DFT results

crystal  space group  case  theory  remark  magnetic moment [μ_B/atom]
NdCoSi3  I4mm  -  DFT (PBEsol)  -  0.65
BaMn₂Ge₂  I4/mmm, No. 139  -  PBEsol+SOC  -  0.85
CrCo₂ (0 0 1)  Cmcm, No. 63  9.8 Å film  DFT (PBEsol)  doubtful  0.21
PuIn (1 1 0)  P4/mmm, No. 123  6.6 Å film  DFT (PBEsol)  -  2.87
Mn₃FeC₄  Pmm2, No. 25  -  r²SCAN+rVV10  -  1.07
NdCoSb₂ (1 0 0)  P4/nmm, No. 129  4.3 Å film  vdW-DF2  doubtful: the cells may be in different spin or electronic states, so their differences needn't come from the stated change  0.74
Ti₃CrCuTe₈  R3m, No. 160  -  DFT (PBEsol)  -  0.23
Cs₂MoOF₅ (1 0 0)  I4mm, No. 107  6.4 Å film  HSEsol  -  0.11